When Ti3N2P2 [P2_1/m] is calculated with LDA, the density of states within about 0.4 eV of the Fermi level is 0.210 states/eV per atom.
We ran LDA on Sn3Ta3C4Ge2 [P3m1] and found that its density of states within about 0.4 eV of the Fermi level is 0.461 states/eV per atom.
We ran AM05 on SrSnSb [R3] and found that its density of states within about 0.4 eV of the Fermi level is 0.427 states/eV per atom.
When Mo2Ga5 [P4/mbm] (+3.6% shear strain between [100] and [001]) is calculated with PBE, the density of states within about 0.4 eV of the Fermi level is 0.489 states/eV per atom, the energy relative to the unstrained cell is 2.183 meV/atom and the shear stress is 1.326 GPa.
When CoNi3Si8 [Pmmm] (-2% biaxial strain in the (001) plane) is calculated with r²SCAN, the density of states within about 0.4 eV of the Fermi level is 0.138 states/eV per atom, the energy relative to the unstrained cell is 12.24 meV/atom and the mean in-plane stress, positive in tension is -8.087 GPa.
We ran LAK on ordered Ta0.5Nb0.5C [P-6] (under biaxial strain of -2.4% in the (0001) plane, other dimensions fixed) and found that its density of states within about 0.4 eV of the Fermi level is 0.397 states/eV per atom.
We ran PBE on IrCo2 [P3m1] ((0001) biaxial strain, ε = -3%) and found that its density of states within about 0.4 eV of the Fermi level is 1.131 states/eV per atom, its largest spin moment on one atom is 1.677 μB, its energy relative to the unstrained cell is 42.68 meV/atom and its mean in-plane stress, positive in tension is -19.65 GPa.
When spinel mercury chromium sulfide is calculated with LDA, the density of states within about 0.4 eV of the Fermi level is 0.270 states/eV per atom, the spin polarisation near the Fermi level is 82.39 % and the largest spin moment on one atom is 2.653 μB. As measured, it has an ordered moment of 2.71 μB (for Cr, 4.2 K).
We ran rVV10 on NbZr2Mo3N6 [P3m1] and found that its density of states within about 0.4 eV of the Fermi level is 0.584 states/eV per atom and its spin polarisation near the Fermi level is 1.05 %.
When TlIn [Imma] is calculated with LDA, the density of states within about 0.4 eV of the Fermi level is 0.481 states/eV per atom and the energy relative to the R-3m order is 0.784 meV/atom.
When La2RuAl8 [P4/mmm] is calculated with PW91, the density of states within about 0.4 eV of the Fermi level is 0.380 states/eV per atom.
When Ti2Nb3CrN6 [Cm] is calculated with WC, the density of states within about 0.4 eV of the Fermi level is 0.494 states/eV per atom, the spin polarisation near the Fermi level is 8.32 % and the largest spin moment on one atom is 2.236 μB.
We ran PBE on Ba3Mo2O7 [I4/mmm] (under biaxial strain of -3% in the (110) plane, other dimensions fixed) and found that its density of states within about 0.4 eV of the Fermi level is 0.344 states/eV per atom.
When W2V2S5Te3 [Cm] (-2.4% biaxial strain in the (100) plane) is calculated with PBE+D3(BJ) (remark: doubtful), the density of states within about 0.4 eV of the Fermi level is 0.503 states/eV per atom.
When Sc5Al2Sb7 [C2/m] is calculated with PBEsol, the density of states within about 0.4 eV of the Fermi level is 0.370 states/eV per atom.
When ZrTa5C6 [P2/m] is calculated with PBEsol, the density of states within about 0.4 eV of the Fermi level is 0.307 states/eV per atom.
When MnFe2Ni9 [P-3m1] ((0001) biaxial strain, ε = -0.75%) is calculated with r²SCAN, the density of states within about 0.4 eV of the Fermi level is 0.540 states/eV per atom, the spin polarisation near the Fermi level is -45.72 % and the largest spin moment on one atom is 3.574 μB.
When NaFeMnO4 [Imma] (-1.5% uniaxial strain along [001]) is calculated with PBEsol, the density of states within about 0.4 eV of the Fermi level is 0.347 states/eV per atom, the spin polarisation near the Fermi level is -8.62 % and the largest spin moment on one atom is 3.837 μB.
When TaMoSe4 [P-3m1] is calculated with rSCAN, the density of states within about 0.4 eV of the Fermi level is 0.332 states/eV per atom.
We ran PBEsol on HfTi6C7 [R-3m] and found that its density of states within about 0.4 eV of the Fermi level is 0.167 states/eV per atom.
We ran PBE+D3(BJ) on W3VS8 [P-6m2] ((0001) biaxial strain, ε = -2.25%) and found that its density of states within about 0.4 eV of the Fermi level is 0.178 states/eV per atom, its spin polarisation near the Fermi level is -15.31 %, its largest spin moment on one atom is 0.631 μB, its energy relative to the unstrained cell is 16.56 meV/atom and its mean in-plane stress, positive in tension is -6.951 GPa.
We ran PBE+U on InAuO [Pma2] and found that its density of states within about 0.4 eV of the Fermi level is 0.174 states/eV per atom.
We ran LDA on MnNi2Sb [P4_2/mmc] (remark: not the ground state) and found that its density of states within about 0.4 eV of the Fermi level is 0.691 states/eV per atom, its spin polarisation near the Fermi level is -10.73 %, its largest spin moment on one atom is 3.395 μB and its energy relative to the Fm-3m order is 177.3 meV/atom.
When ordered NiSi0.125Ge0.875 [Pm] ((001) biaxial strain, ε = +1.6%) is calculated with LDA (remark: doubtful: the average over energy may be far from the value at the Fermi level itself, and can even change the other way), the density of states within about 0.4 eV of the Fermi level is 0.300 states/eV per atom.